crystal  symmetry  system  method  result
(100)-oriented WCo2Pt surface  I-4m2  7.3 Å film  r²SCAN  average nearest-neighbor distance 2.564 Å; slab thickness d between the centres of the outermost atoms 5.719 Å; shortest interatomic distance d_min 2.526 Å
Ta2NbP  -  (010) film, about 14 Å thick (on the ordered crystal's own axes), with Mo for the outermost Nb  PBEsol  average nearest-neighbor distance 2.523 Å; distance between the outermost atomic planes 12.56 Å; distance from a substituted site to the nearest host atom in the film 2.394 Å
(001)-oriented In2Te surface  C2/m  12.6 Å film  PBEsol  average nearest-neighbor distance 3.006 Å; slab thickness d between the centres of the outermost atoms 10.11 Å; shortest interatomic distance d_min 2.874 Å
BaLa3  -  (11-20) film, about 11 Å thick, with Sr for the outermost Ba  PBEsol  average nearest-neighbor distance 3.534 Å; distance between the outermost atomic planes 10.65 Å; distance from a substituted site to the nearest host atom in the film 3.934 Å
(110)-oriented NaCNS surface  Pnma  9.6 Å film  HSE06  average nearest-neighbor distance 1.586 Å; slab thickness d between the centres of the outermost atoms 9.699 Å; shortest interatomic distance d_min 1.169 Å
(100)-oriented CeCoSb2 surface  P4/nmm  4.3 Å film  PBEsol  average nearest-neighbor distance 2.414 Å; slab thickness d between the centres of the outermost atoms 3.448 Å; shortest interatomic distance d_min 2.106 Å
Cd4ZnS4Te  I-4m2  (100) surface, 4.1 Å film  HSE06  average nearest-neighbor distance 2.433 Å; slab thickness d between the centres of the outermost atoms 4.829 Å; shortest interatomic distance d_min 2.252 Å
Ta2W3  R-3m  (11-20) surface, 9.0 Å film  r²SCAN  average nearest-neighbor distance 2.691 Å; slab thickness d between the centres of the outermost atoms 6.772 Å; shortest interatomic distance d_min 2.642 Å
(001)-oriented Au2Sn surface  I4/mmm  12.7 Å film  r²SCAN  average nearest-neighbor distance 2.757 Å; slab thickness d between the centres of the outermost atoms 10.74 Å; shortest interatomic distance d_min 2.628 Å
(100)-oriented Ti2Al3 surface  I4/mmm  4.2 Å film  r²SCAN  average nearest-neighbor distance 2.691 Å; slab thickness d between the centres of the outermost atoms 2.739 Å; shortest interatomic distance d_min 2.538 Å
(100)-oriented MnAu2Ag surface  I-4m2  8.0 Å film  r²SCAN  average nearest-neighbor distance 2.804 Å; slab thickness d between the centres of the outermost atoms 6.175 Å; shortest interatomic distance d_min 2.779 Å
(11-20)-oriented AuAg4In surface  P3m1  4.4 Å film  r²SCAN  average nearest-neighbor distance 2.800 Å; slab thickness d between the centres of the outermost atoms 3.699 Å; shortest interatomic distance d_min 2.743 Å